1. gallium zinc oxide (amorphous, 1 Ga per 5 Zn), Zn atom (neighbours O at 1.91, 1.96, 1.98 and 2.19 Å; nearest metal Zn at 2.87 Å; 4.74 Å from the defect) at an O vacancy holding one H (charge 0; as H on metal; the missing O was bonded to 1 Ga and 3 Zn; nearest metals Zn at 1.6 Å, Ga at 1.9 Å, Zn at 2.3 Å, Zn at 2.3 Å and Ga at 3.2 Å): HSE06 on r2SCAN geometries (remark: not checked against measurements; a learned potential made the glass; it may ionize in a larger cell; the isotropic part lacks core polarization; this form is never the stable one in HSE06) zinc-67 isotropic hyperfine constant 11.1 MHz, zinc-67 principal hyperfine parameter A of smallest magnitude 10.6 MHz, intermediate-magnitude principal value of the ⁶⁷Zn hyperfine tensor 11.2 MHz, largest-magnitude ⁶⁷Zn A-tensor principal component 11.6 MHz